First-principles data

* ZrTi3Mn8 in P3m1, (10-11) surface, no spin: DFT-PBEsol E_surf 3.28 J m⁻²
* Ce3EuErN5 in C2/m: DFT-r2SCAN heat of formation -1.69 eV per atom
* (015) V3B4 surface in Immm: DFT-r2SCAN E_surf 3.31 J m⁻²
* Sn2SiO6 in P21212: r²SCAN+rVV10 D_calc 6.39 g/cc, decomposition energy (negative if stable) 35 meV atom⁻¹, cohesive energy 5.49 eV per atom